Computed values

crystal; symmetry; case; theory; net spin on the atom (in its Voronoi cell) [electrons]
ordered Hf0.5Zr0.5O2; Pc, No. 7; Sc–N defect pair (Sc(Hf)–N(O)), polar orthorhombic phase, Hf and Zr in alternate (001) planes, charge +3, spin 1/2, on the O site with 2 Hf and 1 Zr at a mean 2.11 Å, about C1 symmetry, nucleus: Sc with 6 O at 1.96 to 2.25 Å and 1 N at 2.29 Å, part of the defect, 2.29 Å from the atom with the most spin; PBEsol on HSE06 geometries; 0.024